Computed values

At the r2SCAN level, YSiO (R-3m, #166) shows a lattice parameter along the a axis of 3.782 Å, a c-axis lattice parameter of 24.99 Å, a ρ of 4.279 g/cm3 and an avg. NN distance rNN of 2.298 Å.

At the rVV10 level, Ti2Nb3Co5 (P4/mmm, #123) (on the lattice of Ti2Nb3Ru5) shows a D(E) averaged from about 0.2 eV below to about 0.2 eV above EF of 0.957 states/eV per atom, a spin polarization around the Fermi energy of 40.73 % and a largest local spin magnetic moment μ_spin of 1.483 μ_B.